First-principles data

PET-MAD run on HfGaGe (#63), (010) surface plane finished: machine learning force field (MLFF) energy of nondissociative H2 adsorption at MLFF-relaxed geometries = -0.27 eV
DFT-r2SCAN run on Ag3NbSe4 (#111), spin polarization neglected finished: ρ = 5.63 g cm⁻³, atomisation energy per atom = 3.60 eV per atom
DFT-HSE06 run on Li2SrSn2Te4 (#166) finished: calculated smallest direct gap = 1.66 eV
DFT-r2SCAN run on YZrGe2 (#11) finished: atomic volume = 20.6 Å^3/atom
r²SCAN, for its lowest face run on TiVC2 (R-3m) finished: surface energy = 1.52 J m⁻², Φ = 4.11 eV
RPBE run on Fe2TiAl (#225), compare: mixture finished: bandgap computed using the RPBE functional = 0.00 eV
DFT-r2SCAN run on YBiW2O9 (#15) finished: atomic volume = 15.7 Å^3/atom
r²SCAN+rVV10 run on MnZn5Sn5SiSb3As9 (#1) finished: ρ = 5.45 g cm⁻³, formation energy with respect to competing phases = 45 meV per atom, atomisation energy per atom = 3.08 eV per atom
DD-r²SCANH with spin-orbit coupling run on chalcopyrite zinc silicon diphosphide finished: excess of the smallest direct bandgap over the fundamental bandgap at the DD-r2SCANH level = 0.00 eV
DFT-r2SCAN run on Ta2WO8 (#65) finished: calculated energy gap = 1.65 eV
DFT-HSE06 run on TlScO2 (#166) finished: calculated energy gap = 1.46 eV
DFT-r2SCAN run on Zn2AlVN4 (#7) finished: magnetic moment per atom = 0.00 μB/atom
DFT-r2SCAN run on TlMo3Se3 (P63/m), (11-20) surface finished: surface energy σ = 0.18 J m⁻²
DFT-r2SCAN run on Ta28O33 (P4/mmm) finished: magnetic moment per atom = 0.00 μB/atom
DFT-r2SCAN run on Zr13Nb3N16 (#221) finished: formation enthalpy = -1.78 eV per atom
r²SCAN+rVV10 run on GeNb2Te4 (P21/c) finished: formation enthalpy = -0.55 eV per atom